DFT results

Compound; Space group; Method; Formation energy [eV per atom]
TaMoSe₃Te; No. 8; r2SCAN+D3(BJ); -0.7